We ran PBEsol on rhombohedral Br6OsTl in R-3m (remark: doubtful) and found that its mean electron effective mass is 1.04 electron masses. When rhombohedral In2O6SnSr in R-3 is calculated with PBEsol, the mean electron effective mass is 0.32 electron masses.